Simulation summary

## Co1 Pt2 Zr5 [Pbam, #55]
r2SCAN meta-GGA results
Co-site Vzz: -6.82 ×10²¹ V/m²
EFG asymmetry parameter η at the Co site: 0.53
Co quadrupolar coupling magnitude: 69.3 MHz
highest Co NQR frequency: 14.4 MHz

## Bi2 Hf3 Te2 [C2/m, #12]
r2SCAN+rVV10 results
Bi-site Vzz: 17.0 ×10²¹ V/m²
EFG asymmetry parameter η at the Bi site: 0.09
Bi quadrupolar coupling magnitude: 174 MHz
highest Bi NQR frequency: 29.0 MHz
Te-site Vzz: 4.77 ×10²¹ V/m²
EFG asymmetry parameter η at the Te site: 0.03

## Ag1 Al1 S1 Te1 [I2₁2₁2₁, #24]
r2SCAN+rVV10 results
Te-site Vzz: 15.7 ×10²¹ V/m²
EFG asymmetry parameter η at the Te site: 0.43
S-site Vzz: -7.27 ×10²¹ V/m²
EFG asymmetry parameter η at the S site: 0.30
S quadrupolar coupling magnitude: 12.2 MHz
highest S NQR frequency: 6.19 MHz

## SrIr2Zn2B [P4/mmm]
r2SCAN meta-GGA results
Sr-site Vzz: -4.68 ×10²¹ V/m²
EFG asymmetry parameter η at the Sr site: 0.00
Sr quadrupolar coupling magnitude: 34.5 MHz
highest Sr NQR frequency: 5.75 MHz
Zn-site Vzz: -5.87 ×10²¹ V/m²
EFG asymmetry parameter η at the Zn site: 0.00

## Ca8Mg2Ni [C2/m]
r2SCAN meta-GGA results
Mg-site Vzz: -0.47 ×10²¹ V/m²
EFG asymmetry parameter η at the Mg site: 0.40
Mg quadrupolar coupling magnitude: 2.26 MHz
highest Mg NQR frequency: 0.658 MHz
Ni-site Vzz: -5.59 ×10²¹ V/m²
EFG asymmetry parameter η at the Ni site: 0.29

## B4 V2 Zr1 [Immm, #71]
r2SCAN meta-GGA results
Zr-site Vzz: -2.40 ×10²¹ V/m²
EFG asymmetry parameter η at the Zr site: 0.43
Zr quadrupolar coupling magnitude: 10.2 MHz
highest Zr NQR frequency: 2.96 MHz
V-site Vzz: -3.71 ×10²¹ V/m²
EFG asymmetry parameter η at the V site: 0.63

## Y2Ir2Ga [C2/c]
r2SCAN meta-GGA results
Y-site Vzz: 8.26 ×10²¹ V/m²
EFG asymmetry parameter η at the Y site: 0.80
Ga-site Vzz: -8.41 ×10²¹ V/m²
EFG asymmetry parameter η at the Ga site: 0.22
Ga quadrupolar coupling magnitude: 34.8 MHz
highest Ga NQR frequency: 17.5 MHz

## BaCa3Se4 [P63/mmc]
r2SCAN+rVV10 results
Ba-site Vzz: -11.6 ×10²¹ V/m²
EFG asymmetry parameter η at the Ba site: 0.00
Ba quadrupolar coupling magnitude: 66.4 MHz
highest Ba NQR frequency: 33.2 MHz

## Bi1 In1 N2 Ti4 [P-6m2, #187]
r2SCAN meta-GGA results
In-site Vzz: -27.2 ×10²¹ V/m²
EFG asymmetry parameter η at the In site: 0.00
In quadrupolar coupling magnitude: 509 MHz
highest In NQR frequency: 84.8 MHz
Bi-site Vzz: -52.4 ×10²¹ V/m²
EFG asymmetry parameter η at the Bi site: 0.00

## Rb2PbIn2O6 [C2/m]
r2SCAN meta-GGA results
Rb-site Vzz: -10.4 ×10²¹ V/m²
EFG asymmetry parameter η at the Rb site: 0.03
Rb quadrupolar coupling magnitude: 33.5 MHz
highest Rb NQR frequency: 16.7 MHz
Pb-site Vzz: 16.7 ×10²¹ V/m²
EFG asymmetry parameter η at the Pb site: 0.09

## C3HF6KO4S2 [C2/c]
r2SCAN+rVV10 results
K-site Vzz: -2.18 ×10²¹ V/m²
EFG asymmetry parameter η at the K site: 0.58
K quadrupolar coupling magnitude: 3.17 MHz
highest K NQR frequency: 1.67 MHz
H-site Vzz: 2.90 ×10²¹ V/m²
EFG asymmetry parameter η at the H site: 0.16

## Ba1 Li2 O7 V2 [R32, #155]
r2SCAN meta-GGA results
Li-site Vzz: 0.35 ×10²¹ V/m²
EFG asymmetry parameter η at the Li site: 0.00
Li quadrupolar coupling magnitude: 0.340 MHz
highest Li NQR frequency: 0.170 MHz
Ba-site Vzz: -5.01 ×10²¹ V/m²
EFG asymmetry parameter η at the Ba site: 0.00